unsupported 6-cation-layer (100) slab cleaved from ferroelectric o-ZrO₂ (Pca21), polar axis ∥ c, uncapped, 1×2 cell, Zr-site Ba doping in the first subsurface cation plane, 1 Ba and 1 O vacancy per 51 Å² | r2SCAN+rVV10 (remark: not checked against measurements; includes a lasting rearrangement of the host) | solution energy per Ba, taking up rock-salt BaO and giving off monoclinic ZrO₂ 0.901 eV per Ba | Δ(E_vac,near − E_vac,far) on doping (faces near to and far from the dopants) 0.00 eV